At the DFT-HSE06 level, a randomly mixed alloy of LaY0.5In0.5O3 (space group Pnma, No. 62) shows a computed band gap with spin-orbit coupling of 5.25 eV.
At the DFT-HSE06 level, a random alloy of BeTe0.492Se0.508 (space group F-43m) shows a computed band gap with spin-orbit coupling of 2.64 eV and a computed gap bowing of 0.96 eV.
At the DFT-HSE06 level, a randomly mixed alloy of AgGa0.633Al0.367O2 (space group R-3m, No. 166) shows a computed band gap with spin-orbit coupling of 2.32 eV and a computed gap bowing of -0.08 eV.
At the DFT-HSE06 level, a randomly mixed alloy of ZnTe0.378Se0.622 (space group F-43m, No. 216) shows a computed band gap with spin-orbit coupling of 1.95 eV and a computed gap bowing of 1.19 eV.
At the r2SCAN+rVV10 level, Ta2CTeSe (space group P3m1, No. 156) shows a computed band gap with spin-orbit coupling of 0.00 eV.
At the DFT-HSE06 level, a randomly mixed alloy of Sc0.369Y0.631N (space group Fm-3m, No. 225) shows a computed band gap with spin-orbit coupling of 1.05 eV, a computed least direct gap of 1.66 eV and a computed gap bowing of -0.13 eV.
At the DFT-HSE06 level, a randomly mixed alloy of CuGaTe1.5S0.5 (space group I-42d, No. 122) shows a computed band gap with spin-orbit coupling of 1.07 eV, a computed gap bowing of 2.15 eV and a bowing with spin-orbit coupling of 2.05 eV.
According to DFT-HSE06, a randomly mixed alloy of In0.244Ga0.756As (space group F-43m, No. 216) has a computed band gap with spin-orbit coupling of 1.00 eV and a computed gap bowing of 0.56 eV.
According to DFT-HSE06, a random alloy of Ga0.25Sc0.75TaO4 (space group P2/c) has a computed band gap with spin-orbit coupling of 5.46 eV, a computed least direct gap of 5.70 eV and a computed gap bowing of 1.57 eV.
According to DFT-r2SCAN, Hf5Al3N (space group P63/mcm, No. 193) has a computed band gap with spin-orbit coupling of 0.00 eV.
At the DFT-HSE06 level, a randomly mixed alloy of Cu3AsS0.417Se3.583 (space group I-42m, No. 121) shows a computed band gap with spin-orbit coupling of 0.00 eV.
At the DFT-HSE06 level, a randomly mixed alloy of V0.75Nb1.25O5 (space group C2/c, No. 15) shows a computed band gap with spin-orbit coupling of 3.19 eV, a computed least direct gap of 3.45 eV and a computed gap bowing of 1.49 eV.
At the r2SCAN+rVV10 level, SrIrSi (space group P4/nmm, No. 129) shows a computed band gap with spin-orbit coupling of 0.00 eV.
According to DFT-HSE06, a randomly mixed alloy of Sr0.371Ba0.629O2 (space group I4/mmm, No. 139) has a computed band gap with spin-orbit coupling of 4.26 eV and a computed gap bowing of -0.56 eV.
At the DFT-HSE06 level, a random alloy of Al1.875Sc0.125O3 (space group R-3c) shows a computed band gap with spin-orbit coupling of 7.56 eV.
According to DFT-HSE06, a randomly mixed alloy of AlNb0.25Ta0.75O4 (space group C2/m, No. 12) has a computed band gap with spin-orbit coupling of 5.41 eV, a computed least direct gap of 5.75 eV and a computed gap bowing of 1.07 eV.
According to DFT-HSE06, a randomly mixed alloy of Hg0.971Sr0.029Se (space group F-43m, No. 216) has a computed band gap with spin-orbit coupling of 0.00 eV and a computed gap bowing of -0.12 eV.
At the DFT-HSE06 level, a randomly mixed alloy of In5.333Sc0.667WO12 (space group R-3, No. 148) shows a computed band gap with spin-orbit coupling of 3.93 eV, a computed gap bowing of -0.83 eV and a bowing with spin-orbit coupling of -1.00 eV.
At the DFT-HSE06 level, a randomly mixed alloy of AgIn0.65Ga0.35Te2 (space group I-42d, No. 122) shows a computed band gap with spin-orbit coupling of 0.88 eV and a computed gap bowing of 0.09 eV.
According to DFT-r2SCAN, La3Au4Ge4 (space group Immm) has a computed band gap with spin-orbit coupling of 0.00 eV.
At the DFT-HSE06 level, a randomly mixed alloy of Ba3Nb1.5As0.5O8 (space group R-3m, No. 166) shows a computed band gap with spin-orbit coupling of 6.24 eV.
According to DFT-HSE06, a randomly mixed alloy of In2Si1.3Ge0.7O7 (space group C2/m, No. 12) has a computed band gap with spin-orbit coupling of 4.39 eV, a computed least direct gap of 4.43 eV and a computed gap bowing of 0.17 eV.
At the DFT-HSE06 level, a randomly mixed alloy of Zn0.857Pb0.143Te (space group F-43m, No. 216) (remark: The cell didn't keep the structure that is given, since its atoms moved up to 1.4 Å from their sites, so its values are those of a distorted form) shows a computed band gap with spin-orbit coupling of 1.59 eV.
At the DFT-HSE06 level, a randomly mixed alloy of MgSi0.25Ge0.75N2 (space group Pna21, No. 33) shows a computed band gap with spin-orbit coupling of 4.54 eV and a computed gap bowing of 0.33 eV.